Simulation summary

Formula; System; Method; Remark; ¹⁷O quadrupolar coupling constant C_Q [MHz]
low-density amorphous InGaZnO4 (5.24 g/cm³); "O atom (bonded to 2 Ga and 1 Zn; 1.68 Å from the defect) at interstitial H (charge +1; as a hydroxyl; nearest metals Ga at 2.5 Å, Ga at 2.6 Å, Zn at 2.6 Å, In at 2.7 Å and Ga at 2.9 Å)"; LAK on r2SCAN geometries; "such values missed their lab check; a learned potential made the glass"; 4.39